{"compound": "LaPtAu2", "space_group": "I4/mmm", "method": "DFT (r2SCAN)", "D(E) averaged from about 0.2 eV below to about 0.2 eV above EF [states/eV per atom]": 0.410, "⟨vF⟩ [10⁵ m/s]": 5.270}
{"compound": "L12 Au3Cu", "method": "hybrid DFT (HSE06)", "remark": "doubtful", "D(E) averaged from about 0.2 eV below to about 0.2 eV above EF [states/eV per atom]": 0.286}
{"compound": "Mg2ScCu", "space_group": "F-43m", "method": "DFT (PBEsol)", "D(E) averaged from about 0.2 eV below to about 0.2 eV above EF [states/eV per atom]": 0.606, "⟨vF⟩ [10⁵ m/s]": 3.839, "isotropic shear modulus μ (Hill approximation) [GPa]": 33.34, "Hill-averaged Young's modulus [GPa]": 84.80, "elastic stiffness coefficient c11 [GPa]": 84.63, "elastic stiffness coefficient c12 [GPa]": 50.56}
{"compound": "In4NP2Sb", "space_group": "P-4m2", "method": "hybrid DFT (HSE06)", "D(E) averaged from about 0.2 eV below to about 0.2 eV above EF [states/eV per atom]": 0.079, "isotropic shear modulus μ (Hill approximation) [GPa]": 32.15, "Hill-averaged Young's modulus [GPa]": 83.89, "elastic stiffness coefficient c11 [GPa]": 125.9, "elastic stiffness coefficient c12 [GPa]": 39.62, "elastic stiffness coefficient c13 [GPa]": 56.60}
{"compound": "Nb3V2Cr", "space_group": "Cmmm", "system": "+1.2% biaxial strain in the (001) plane", "method": "DFT (PBEsol)", "D(E) averaged from about 0.2 eV below to about 0.2 eV above EF [states/eV per atom]": 1.501, "strain-induced change in total energy [meV atom⁻¹]": 3.857, "average of the two in-plane principal stresses (tension taken as positive) [GPa]": 2.936}
{"compound": "NiB", "space_group": "Cmcm", "method": "AM05", "D(E) averaged from about 0.2 eV below to about 0.2 eV above EF [states/eV per atom]": 0.289, "⟨vF⟩ [10⁵ m/s]": 4.453}
{"compound": "CuPt-ordered GaAs0.5Sb0.5", "method": "DFT (PBEsol)", "D(E) averaged from about 0.2 eV below to about 0.2 eV above EF [states/eV per atom]": 0.029}
{"compound": "palladium (Pd)", "system": "+1.6% uniaxial strain along [111], other dimensions held", "method": "DFT (r2SCAN)", "D(E) averaged from about 0.2 eV below to about 0.2 eV above EF [states/eV per atom]": 2.172, "⟨vF⟩ [10⁵ m/s]": 2.894, "orientationally averaged unscreened plasma frequency [eV]": 7.244, "ħω_p,ab [eV]": 7.352, "intraband plasma frequency ωp (E ∥ c) [eV]": 7.022, "ρ0λ averaged over transport directions [10⁻¹⁶ Ω m²]": 4.505, "observed": "unstrained Pd (Fm-3m): plasma energy 6.5 eV (crystalline, Drude range up to 0.16 eV, damping 0.16 eV, optical), plasma energy 6.5 eV (crystalline, Drude fit)"}
{"compound": "WRu2", "space_group": "P-1", "method": "r²SCAN+SOC", "D(E) averaged from about 0.2 eV below to about 0.2 eV above EF [states/eV per atom]": 0.723}
{"compound": "BaIrSiO6", "space_group": "P312", "method": "DFT (r2SCAN)", "D(E) averaged from about 0.2 eV below to about 0.2 eV above EF [states/eV per atom]": 0.197, "largest local magnetic moment (spin contribution) [μ_B]": 1.266}
{"compound": "HfRh", "space_group": "Pmma", "method": "hybrid DFT (HSE06)", "D(E) averaged from about 0.2 eV below to about 0.2 eV above EF [states/eV per atom]": 0.489, "⟨vF⟩ [10⁵ m/s]": 5.693}
{"compound": "AuAg4In3", "space_group": "P-6m2", "method": "DFT (r2SCAN)", "remark": "doubtful", "D(E) averaged from about 0.2 eV below to about 0.2 eV above EF [states/eV per atom]": 0.345}
{"compound": "Ba4Cu", "space_group": "Pm-3m", "system": "on the lattice of Ba4Pt", "method": "DFT (LDA)", "D(E) averaged from about 0.2 eV below to about 0.2 eV above EF [states/eV per atom]": 1.164}
{"compound": "GeIn2Te4", "space_group": "R-3m", "method": "optB88-vdW", "D(E) averaged from about 0.2 eV below to about 0.2 eV above EF [states/eV per atom]": 0.253}
{"compound": "MoPt2Ni", "space_group": "P4/mmm", "method": "OFR2", "D(E) averaged from about 0.2 eV below to about 0.2 eV above EF [states/eV per atom]": 1.051, "⟨vF⟩ [10⁵ m/s]": 3.998}
{"compound": "NbRuRhPt", "space_group": "Pmmm", "method": "DFT (PBEsol)", "D(E) averaged from about 0.2 eV below to about 0.2 eV above EF [states/eV per atom]": 0.541, "⟨vF⟩ [10⁵ m/s]": 5.210}
{"compound": "Fe4Ga3", "space_group": "I4/mmm", "method": "MS-PBEl", "D(E) averaged from about 0.2 eV below to about 0.2 eV above EF [states/eV per atom]": 0.498, "near-EF spin polarization [%]": -29.41, "largest local magnetic moment (spin contribution) [μ_B]": 2.573}
{"compound": "fluorite-type Al2Cu", "space_group": "Fm-3m", "method": "TM", "D(E) averaged from about 0.2 eV below to about 0.2 eV above EF [states/eV per atom]": 0.280, "⟨vF⟩ [10⁵ m/s]": 11.32, "ΔE (vs. I4/mcm phase) [meV atom⁻¹]": 47.54}
{"compound": "Ti7Ir", "space_group": "Pm-3", "method": "DFT (LDA)", "D(E) averaged from about 0.2 eV below to about 0.2 eV above EF [states/eV per atom]": 1.653}
{"compound": "Ti2Pd3", "space_group": "C2/m", "method": "r²SCAN+D3(BJ)", "D(E) averaged from about 0.2 eV below to about 0.2 eV above EF [states/eV per atom]": 0.957, "orientationally averaged unscreened plasma frequency [eV]": 3.320, "ρ0λ averaged over transport directions [10⁻¹⁶ Ω m²]": 12.79}
{"compound": "In3P2As", "space_group": "P-3m1", "method": "r²SCAN+D3(BJ)", "D(E) averaged from about 0.2 eV below to about 0.2 eV above EF [states/eV per atom]": 0.449}
{"compound": "NiAuIn2", "space_group": "R3m", "system": "on the lattice of NiAuAg2", "method": "DFT (PBEsol)", "remark": "doubtful", "D(E) averaged from about 0.2 eV below to about 0.2 eV above EF [states/eV per atom]": 0.502, "⟨vF⟩ [10⁵ m/s]": 5.485}
{"compound": "Zr2GaN", "space_group": "R3m", "method": "DFT (LDA)", "D(E) averaged from about 0.2 eV below to about 0.2 eV above EF [states/eV per atom]": 0.405, "⟨vF⟩ [10⁵ m/s]": 4.296}
{"compound": "Sc3Ru2Cd", "space_group": "P4/mmm", "method": "SG4", "remark": "doubtful", "D(E) averaged from about 0.2 eV below to about 0.2 eV above EF [states/eV per atom]": 0.657}
{"compound": "Sc3RhZn2", "space_group": "P4/mmm", "method": "PBEsol+U", "D(E) averaged from about 0.2 eV below to about 0.2 eV above EF [states/eV per atom]": 0.759}
{"compound": "HfScTa4", "space_group": "F-43m", "method": "hybrid DFT (HSE06)", "D(E) averaged from about 0.2 eV below to about 0.2 eV above EF [states/eV per atom]": 1.768}
{"compound": "HfTiMo2N4", "space_group": "P2/m", "method": "DFT (PBEsol)", "D(E) averaged from about 0.2 eV below to about 0.2 eV above EF [states/eV per atom]": 0.330, "isotropic shear modulus μ (Hill approximation) [GPa]": 210.7, "Hill-averaged Young's modulus [GPa]": 519.2, "Poisson's ratio (Hill)": 0.232, "longitudinal sound speed in the polycrystalline material [km s⁻¹]": 7.898, "polycrystalline shear wave velocity [km s⁻¹]": 4.665}
{"compound": "ordered Al0.8Ga0.2", "space_group": "I4/m", "method": "TPSS", "D(E) averaged from about 0.2 eV below to about 0.2 eV above EF [states/eV per atom]": 0.393}
{"compound": "Sn3AuN", "space_group": "Pm-3m", "method": "WC", "remark": "doubtful", "D(E) averaged from about 0.2 eV below to about 0.2 eV above EF [states/eV per atom]": 0.693}
{"compound": "Fe2CoGa", "space_group": "F-43m", "method": "hybrid DFT (HSE06)", "D(E) averaged from about 0.2 eV below to about 0.2 eV above EF [states/eV per atom]": 0.438, "near-EF spin polarization [%]": -48.23, "largest local magnetic moment (spin contribution) [μ_B]": 3.107}
{"compound": "ordered Si0.5Ge0.125Sn0.375", "space_group": "Pmm2", "system": "+0.8% biaxial strain in the (010) plane", "method": "DFT (r2SCAN)", "D(E) averaged from about 0.2 eV below to about 0.2 eV above EF [states/eV per atom]": 0.019, "strain-induced change in total energy [meV atom⁻¹]": 1.552, "average of the two in-plane principal stresses (tension taken as positive) [GPa]": 1.191}
{"compound": "Zr2MoAu", "space_group": "Fm-3m", "system": "+1% biaxial strain in the (001) plane", "method": "DFT (LDA)", "D(E) averaged from about 0.2 eV below to about 0.2 eV above EF [states/eV per atom]": 0.808, "⟨vF⟩ [10⁵ m/s]": 3.940}